Simulation summary

Ru(CO)$_{3}$ adsorbed on Ru(0001) with an O precoverage of 12.6 nm⁻², 1.59 nm² cell by optB88-vdW//rev-vdW-DF2 (remark: the same calculation in rev-vdW-DF2 missed its lab check on clean surfaces) → formation energy ΔE$_{f}$ with respect to solid ruthenium and gaseous CH$_{4}$, H$_{2}$O and H$_{2}$ 4.89 eV
H loss from CH$_{2}$OH* to give HCHO* and H* on the Si-terminated (10-11) facet of hexagonal-phase MoSi$_{2}$ by rev-vdW-DF2 (remark: not checked against measurements; the surface itself rearranges) → reaction energy with each species adsorbed separately -0.80 eV
barium rhodium silicide (BaRh$_{2}$Si$_{2}$) (space group P2$_{1}$/c, no. 14), r2SCAN structure, axes b < c < a by DFT-PBEsol → v$_{F}$ (Fermi-surface average) 3.54 ×10⁵ m/s
gas-phase ion-pair formation e⁻ + NEtMe2 → CH3N(CH2)CH2CH3⁺ + H⁻ + e⁻, parent molecule: ethyldimethylamine by B2GP-PLYP-D3(BJ)//ωB97X-D3(BJ) (remark: not checked against measurements) → minimum energy thermochemically required for the reaction at 0 K 8.65 eV
HF + SiF(NHSiH$_{3}$)$_{3}$ reaction yielding SiF$_{2}$(NHSiH$_{3}$)$_{2}$ + SiH$_{3}$(NH$_{2}$) in water, undissociated molecules at 1 mol/L in pure water, no explicit solvent by ωB97M-V/C-PCM//B3LYP-D4 (remark: checked against only a few measurements) → Gibbs free energy of reaction at 25 °C -68.1 kJ mol⁻¹
Si(nPr)Cl3 adsorbed on bare Cu2O(111), coverage 0.81 per nm², reacted: split into SiC3H7Cl2 (on Cu and O) and Cl (on Cu), 1 Si-Cl bond opened by HSE06-D3//r2SCAN+rVV10 (remark: not checked against measurements; other products may be lower) → adsorption energy of the reacted state relative to the gas-phase molecule (negative if exothermic) -3.03 eV
m-hafnia, Cr on the Hf site (CrHf), charge 0, spin 1, about C1 symmetry by hybrid DFT (HSE06) → sum of Cr atomic spin populations 2.07 electrons, sum of Hf atomic spin populations 0.02 electrons, sum of O atomic spin populations -0.09 electrons
bare Pt(111), reaction MoCl5 → MoCl4* + Cl* at a full inhibitor layer of ethanol (bound by EtOH → C2H5O* + ½ H2; 4.2 per nm²), less one molecule per cell,, 1.67 nm² cell by r2SCAN+rVV10 (remark: not checked against measurements; from a constrained structure, not a true saddle; the inhibitors move aside, over an unknown barrier) → ΔE‡ relative to the separated reactants -1.48 eV, E$_{a}$ from the adsorbed state 0.38 eV, TS energy on the inhibited surface relative to that on the uninhibited surface, each at its best site 1.63 eV
fluorinated β-Ga2O3(010), with 2.9 terminal F and 8.7 bridging F per nm², etch step HBr(g) → Br (on 1 Ga) + H (on 1 O) (HBr splitting its H-Br bond, starting over Ga and O), 1.37 nm² cell by r2SCAN+rVV10 (remark: the surface is metastable, as it has a lower form; charges from the smooth valence density) → Σq_Bader (gas-derived atoms, TS) 0.06 e, combined Bader charge of the atoms originally in the gas phase, with the products still adsorbed 0.17 e
amorphous MoO$_{3}$ with 4.1 OH/nm² (model of the native oxide on Mo), Mo(CO)6 adsorbed, 1.46 nm² cell, gas at 10 Pa by transition-state theory on HSE06-D3(BJ)//r2SCAN+rVV10 (remark: not checked against measurements; one patch of a glass that a learned potential made) → log10 of the equilibrium fractional coverage of the molecular (non-dissociated) precursor state at 250 °C, ignoring its reactions -7.4
beta-silicon nitride, C interstitial ($\mathrm{C_{i}}$), charge +1, spin 1/2, about C1 symmetry, nucleus: Si with 4 N at 1.70 to 1.74 Å, 2.42 Å from the atom with the most spin by hybrid DFT (HSE06) → net unpaired spin inside the atomic Voronoi polyhedron 0.024 electrons, s-projected spin magnetization within the atom's PAW sphere 0.007 electrons, p-orbital spin population in the atom's PAW sphere 0.008 electrons, d-projected spin magnetization within the atom's PAW sphere 0.007 electrons
the aqueous cleavage of the Si-N bond of Si(CH3)2(NH2)-NHSiH3 (a cluster model of SiCN) by acid hydrolysis with H3O⁺, 3 further explicit waters, etchant at 1 mol/L, associative path by ωB97M-V/SMD//B3LYP-D4 (remark: this method missed its lab check) → E$_{elec}$(PC) rel. to isolated reactants -121.1 kJ mol⁻¹
a-InGaZnO$_{4}$ (low density, 5.53 g/cc), Zn atom (with a share of the trapped electrons; neighbours O at 1.96, 2.06 and 2.12 Å; nearest metal Ga at 2.55 Å; 1.65 Å from the defect) at an O vacancy (charge 0; the missing O was bonded to 2 In, 1 Ga and 1 Zn; nearest metals Ga at 1.4 Å, Zn at 1.6 Å, In at 2.5 Å, In at 2.9 Å and Ga at 3.1 Å) by LAK ΔSCF on r2SCAN geometries (remark: not checked against measurements; a learned potential made the glass) → Zn 2p XPS binding energy shift vs. the mean over Zn atoms in the defect-free film 0.02 eV
silicon, substitutional Ga atom neighboring the C interstitial ($\mathrm{Ga_{Si}}$–$\mathrm{C_{i}}$), net spin 0 μB at charge +1 and 1 μB at charge 0, in a metastable form at charge 0 by HISS + one-dimensional multiphonon theory with HSE06 coupling (remark: it has rearranged away from the named sites; one vibration describes it poorly; from an extrapolated curve; near or past the s-wave limit, so it only shows fast capture; such values missed their lab check badly, and real capture can be far faster) → σ$_{n}$ (direct multiphonon, 300 K, q = +1) 1.8e-13 cm²
molecular O$_{2}$ trapped interstitially in an amorphous In/Ga/Zn oxide, In:Ga:Zn = 3:1:2, Fermi level at the conduction band minimum, against O2 gas by HISS (remark: a learned potential made the glass; not checked against measurements, and a related check on crystals missed; without dispersion) → site-to-site spread (1σ) in formation energy next to voids for charge state 0 0.71 eV, site-to-site spread (1σ) in formation energy next to voids for charge state -1 0.30 eV, site-to-site spread (1σ) in formation energy next to voids for charge state -2 0.41 eV
amorphous In-Ga oxide (In:Ga = 1:1), O atom (bonded to 2 In and 1 Ga; 2.35 Å from the defect) at an O vacancy (charge +2; the missing O was bonded to 2 In and 1 Ga; nearest metals In at 2.1 Å, Ga at 2.5 Å, In at 2.6 Å, In at 3.2 Å and In at 3.3 Å) by DFT (r2SCAN) (remark: not checked against measurements; a learned potential made the glass; includes a lasting rearrangement of the glass; without the cell's charged background, about 0.2 eV higher per unit of positive charge; with the core hole its sign may differ) → O 1s binding energy shift in the initial-state approximation, relative to the O mean in the pristine film -0.14 eV, O 1s binding energy shift without final-state effects, relative to the same atom in the absence of the defect 0.15 eV
regular-density glassy SiO$_{2}$ (structure created by bond switching), one Kr atom, at one cell's lowest site, centred 3.2 Å from the nearest atom of the undisturbed glass, closest contact Kr to O 3.24 Å, at rest by r2SCAN+rVV10 (remark: the glass is a bond-switching model) → q$_{Bader}$(Kr) 0.01 e, maximum atomic displacement of the glass 0.06 angstrom, host strain energy 0.00 eV
single Ir adatom at an Si-substituted B-type step of Ir(111), with every second edge atom replaced by Si by transition-state theory on PBEsol with r2SCAN+rVV10's prefactor (remark: the same calculation in r2SCAN+rVV10 missed its lab check on barriers; the adatom is metastable, as it's lower once it enters or rearranges the surface; the added element's arrangement is assumed) → step-edge diffusion hop rate per path along the lower side of the step at 25 °C 4.1e-11 s⁻¹, step-edge diffusion hop rate per path along the lower side of the step at 100 °C 1.6e-06 s⁻¹, step-edge diffusion hop rate per path along the lower side of the step at 250 °C 0.29 s⁻¹, step-edge diffusion hop rate per path along the lower side of the step at 400 °C 230 s⁻¹
pristine RuAl(110), B atom (bonded to 4 H and B, and to Ru of the surface) of intact adsorbed B2H6, coverage 1.00 per nm² by PBEsol ΔSCF on r2SCAN+rVV10 geometries (remark: its lab check passed, but had no case like this; at best metastable, as a reacted form is lower) → B 1s BE (vs. E$_{F}$, one-point calibration to experiment) 190.04 eV
scandium trialuminide (space group Pm-3m, no. 221), Co replacing Sc at an intrinsic superlattice stacking fault with (111) fault plane, with a shift of 1/3[-1-12] by RPBE on r2SCAN geometries (remark: not checked against measurements; the reference site may not be converged; the guest's magnetic state differs between sites; a lower structure may be missing; this method finds another magnetic state) → segregation energy at the site closest to the fault plane (negative = bound) -0.337 eV
TiN(111), with a full layer of O in the places of the next N, and H on one O in three, reaction OH* + BuSH → SBu* + H2O (BuSH = butanethiol), 0.93 nm² cell by RPBE//r2SCAN+rVV10 (remark: not checked against measurements; the gaseous product is hardly bound there) → reaction energy with the products still adsorbed, referenced to the separated reactants 0.96 eV
amorphous In-Zn oxide (In:Zn = 1:3), Zn atom (neighbours O at 1.95, 1.95 and 2.00 Å; H at 1.58 Å; nearest metal Zn at 2.83 Å; 1.58 Å from the defect) at an O vacancy holding two H (charge 0; as two H on metals; the missing O was bonded to 1 In and 3 Zn; nearest metals Zn at 1.9 Å, Zn at 2.1 Å, Zn at 2.2 Å, In at 2.3 Å and Zn at 3.0 Å) by r2SCAN ΔSCF (remark: not checked against measurements; a learned potential made the glass) → Zn 2p XPS binding energy shift vs. the mean over Zn atoms in the defect-free film 0.23 eV
SiC (space group F-43m), recoiling C atom, bonded to 4 Si, 184-atom cell at 0 K, kicked along [-0.08 -1 -0.75], 33° from pointing at a bonded neighbour, on a line that passes 0.5 Å from the C atom 3.0 Å ahead, one trajectory after a recoil of 29.7 eV by r2SCAN molecular dynamics → excess potential energy over the defect-free crystal at t = 270.43 fs 16.71 eV, excess potential energy over the defect-free crystal at t = 404.94 fs 14.08 eV
hydrogenated a-SiCN containing 39 atom % H (Si$_{36}$N$_{22}$C$_{28}$H$_{54}$ supercell), reaction Si-C + H2S → Si-SH + H-C of one molecule with one Si-C bond, at one 1.85 Å bond picked as typical, with the attacked Si bonded to 1 H, 1 N and 2 C, and the leaving C to 1 H and 3 Si at angles of 106°, 110° and 116° to the bond by PBE0-D3(BJ) on r2SCAN+rVV10 geometries (remark: the same calculation in r2SCAN+rVV10 missed its lab check on reaction energies; the glass is a bond-switching model) → ΔE$_{rxn}$ (vs. free molecule + empty glass, negative = favourable) 1.08 eV
the reaction Cu(iPr-amd)* → Cu(CH3CH(CH2)NC(CH3)NCH(CH3)CH3)* + H* on Al-terminated θ-CuAl2(001) precovered with 15.9 Al per nm², 1.83 nm² cell, iPr-amd: N,N'-diisopropylacetamidinate by harmonic transition-state theory on optB88-vdW//rev-vdW-DF2 (remark: the same calculation in rev-vdW-DF2 missed its lab check on clean surfaces' barriers; may be too fast, as any rise to the separated fragments isn't counted) → 200 °C forward rate constant, log10(k/s⁻¹) -7.5, 300 °C forward rate constant, log10(k/s⁻¹) -4.0, 400 °C forward rate constant, log10(k/s⁻¹) -1.5, log10 of the probability of reaction per surface impingement from the gas at 300 °C 0.0
amorphous In2O3, O atom (neighbours In at 2.07 Å (which has 4 O), In at 2.13 Å (4 O), In at 2.26 Å (5 O), In at 2.29 Å (5 O); 3.95 Å from the defect) at an O vacancy (charge +2; the missing O was bonded to 4 In; nearest metals In at 2.2 Å, In at 2.3 Å, In at 2.3 Å, In at 2.7 Å and In at 3.6 Å) by HSE06 on r2SCAN geometries (remark: such values missed their lab check; a learned potential made the glass; includes a lasting rearrangement of the glass) → ¹⁷O NMR quadrupolar coupling parameter C_Q 2.44 MHz, η$_{Q}$ 0.79
m-ZrO$_{2}$ (111) slab in vacuum (P21/c, 3 cation layers), bare by r2SCAN+rVV10 (remark: not checked against measurements) → diagonal component of the surface stress tensor along the 7.33 Å cell edge (tension positive) 4.41 N/m, surface stress ⊥ 7.33 Å cell edge (+ tensile, − compressive) 2.01 N/m, magnitude of the surface shear stress along the 7.33 Å cell edge 1.24 N/m
gas-phase reaction Ca(OAc)2 → Ca(OAc) + OAc by ωB97M-V//PBE0-D3(BJ) (remark: not checked against measurements) → bond-breaking enthalpy at 298 K 562.9 kJ mol⁻¹, Δ$_{r}$G (298 K, 1 bar) 510 kJ mol⁻¹, Δ$_{r}$G (500 K, 1 bar) 471 kJ mol⁻¹, Δ$_{r}$G (700 K, 1 bar) 433 kJ mol⁻¹
clean (110) surface of tungsten, reaction MoOCl4 → MoOCl3* + Cl* at a full inhibitor layer of butanal (bound by butanal → C4H7O* + ½ H2; 4.0 per nm²), less one molecule per cell,, 1.48 nm² cell by r2SCAN+rVV10 (remark: not checked against measurements; from a constrained structure, not a true saddle; the inhibitors move aside, over an unknown barrier) → ΔE‡ relative to the separated reactants -3.91 eV, E$_{a}$ from the adsorbed state 0.05 eV
amorphous Al$_{2}$O$_{3}$ with 7.2×10¹⁴ OH/cm², isopropoxodimethylaluminium adsorbed on a full inhibitor layer of aniline (bound by aniline + OH* → C6H6N* + H2O; 4.5 per nm²), 1.11 nm² cell by r2SCAN+rVV10 (remark: one patch of a glass that a learned potential made; the slab has a lower form) → nearest-neighbor distance from the molecule's Al to inhibitor H 2.89 angstrom, height of the precursor's Al relative to the undisturbed layer's topmost non-H atom 2.4 angstrom, q$_{Bader}$ of the adsorbed molecule 0.00 e
SiCl$_{3}$···NH$_{3}$ product complex formed by gas-phase abstraction from SiHCl$_{3}$ by NH$_{2}$, doublet by ωB97X-D3(BJ) → entropy relative to the separated reactants at 298 K and 1 bar -121.3 J/(mol K), silicon–nitrogen interatomic distance for the additional bond joining the reactants 2.42 angstrom, Si–N Mayer BO (additional inter-reactant bond) 0.28, Hirshfeld charge of the first reactant fragment -0.08 e, integrated spin density on the atoms of reactant 1 0.88
reaction of Co(acac)2* with H* to form Co(acac)* and Hacac* on the Co(0001) surface, Hacac: acetylacetone (enol), acac: acetylacetonate by optB88-vdW//rev-vdW-DF2 (remark: the same calculation in rev-vdW-DF2 missed its lab check; only an estimate, as no saddle converged) → energy barrier measured from the isolated adsorbed reactants 1.66 eV